SrAg2Te2 (C2/c), (001) surface, 10.1 Å film by PBEsol → theoretical smallest direct gap 1.475 eV
ordered In₀.₈Ga₀.₂As(100) surface (I4̄m2), 8.5-Å-thick slab by HSE06 → theoretical smallest direct gap 1.445 eV; vs lab value: In0.8Ga0.2As (alloy, F-43m): band gap 0.51 eV (film, 300 K, direct; epitaxial single crystal on (100) GaAs, n = 1e17-1e18 cm-3, electroreflectance)